Crystal  Symmetry  Functional  Result
orthorhombic In₅Y₃  Cmcm  r²SCAN  interband ε2 (0.5 eV) 71; interband ε2 (0.75 eV) 46; interband ε2 (1 eV) 39; interband ε2 (1.25 eV) 28; interband ε2 (1.5 eV) 21; interband ε2 (2 eV) 19
hexagonal AlCuHfNi  P6̄m2  r²SCAN  interband ε2 (3 eV) 16; interband ε2 (5 eV) 10
tetragonal NbNi₅Zn₂  I4/mmm  r²SCAN  interband ε2 (3 eV) 18; interband ε2 (5 eV) 6.9
tetragonal Ni₂PdY₃  P4/mmm  r²SCAN  interband ε2 (0.5 eV) 15; interband ε2 (0.75 eV) 7.7; interband ε2 (1 eV) 13; interband ε2 (1.25 eV) 15; interband ε2 (1.5 eV) 14; interband ε2 (2 eV) 9.6
tetragonal AlCuPdZn  P4mm  r²SCAN  interband ε2 (0.5 eV) 19; interband ε2 (0.75 eV) 16; interband ε2 (1 eV) 17; interband ε2 (1.25 eV) 20; interband ε2 (1.5 eV) 16; interband ε2 (2 eV) 6.4
orthorhombic AuCa₆Ga₅  Cmmm  r²SCAN  interband ε2 (3 eV) 7.0; interband ε2 (5 eV) 4.3
orthorhombic Mo₃PtTi₄  Pmmm  r²SCAN  interband ε2 (3 eV) 18; interband ε2 (5 eV) 11
tetragonal AuSi₃Sr₂Zn₄  P4̄m2  r²SCAN  interband ε2 (0.5 eV) 28; interband ε2 (0.75 eV) 16; interband ε2 (1 eV) 21; interband ε2 (1.25 eV) 14; interband ε2 (1.5 eV) 12; interband ε2 (2 eV) 15
orthorhombic B₂Ni₆P  Immm  r²SCAN  interband ε2 (3 eV) 9.3; interband ε2 (5 eV) 7.6
monoclinic Au₂Ca₅  C2/c  r²SCAN  interband ε2 (3 eV) 2.3; interband ε2 (5 eV) 3.8
tetragonal CaNi₄P₄Y  P4/mmm  r²SCAN  interband ε2 (3 eV) 10; interband ε2 (5 eV) 6.8
monoclinic GeLa₂Zn₂  C2/m  r²SCAN  interband ε2 (3 eV) 14; interband ε2 (5 eV) 7.9
rhombohedral BiMnSe₂  R3̄m  r2SCAN+rVV10  interband ε2 (3 eV) 11; interband ε2 (5 eV) 4.2
Ba2MgReN4  P21/m  r²SCAN  interband ε2 (3 eV) 0.71; interband ε2 (5 eV) 5.2
tetragonal B₂Rh₂Sc  I4/mmm  r²SCAN  interband ε2 (3 eV) 12; interband ε2 (5 eV) 10
orthorhombic As₂Co₂Hf₇  Imm2  r²SCAN  interband ε2 (3 eV) 15; interband ε2 (5 eV) 9.7
La4Ni2InB6  R-3m  r²SCAN  interband ε2 (0.5 eV) 45; interband ε2 (0.75 eV) 34; interband ε2 (1 eV) 27; interband ε2 (1.25 eV) 21; interband ε2 (1.5 eV) 20; interband ε2 (2 eV) 24
Mg4Ni3Rh  R-3m  r²SCAN  interband ε2 (3 eV) 8.2; interband ε2 (5 eV) 3.8
orthorhombic LaS₃Sn  Pnma  r²SCAN  interband ε2 (0.5 eV) 12; interband ε2 (0.75 eV) 8.0; interband ε2 (1 eV) 4.7; interband ε2 (1.25 eV) 2.4; interband ε2 (1.5 eV) 2.2; interband ε2 (2 eV) 4.8
tetragonal MgPt₂ScSr  I4̄m2  r²SCAN  interband ε2 (3 eV) 11; interband ε2 (5 eV) 7.5
cubic Al₅MgS₈  F4̄3m  r²SCAN  interband ε2 (3 eV) 0.88; interband ε2 (5 eV) 2.8
cubic AlY₃  Pm3̄m  r²SCAN  interband ε2 (3 eV) 8.6; interband ε2 (5 eV) 7.0
orthorhombic IrZn₆  Cmmm  r²SCAN  interband ε2 (3 eV) 16; interband ε2 (5 eV) 9.3
tetragonal Sc₂ZnZr  P4/mmm  r²SCAN  interband ε2 (0.5 eV) 74; interband ε2 (0.75 eV) 51; interband ε2 (1 eV) 45; interband ε2 (1.25 eV) 26; interband ε2 (1.5 eV) 17; interband ε2 (2 eV) 17